Computed values

OsMo2Te4 in P-1, temperature: 600, bands: hse06, carriers: holes, doping: 19 by phonons at Γ and the response to a field (r²SCAN+rVV10) → static dielectric constant used in AMSET 18.5, effective energy of the polar optical phonons 21 meV
La3BiO7 in Cmcm, #63 by phonons at Γ and the response to a field (r²SCAN) → static dielectric constant used in AMSET 21.9, effective energy of the polar optical phonons 54 meV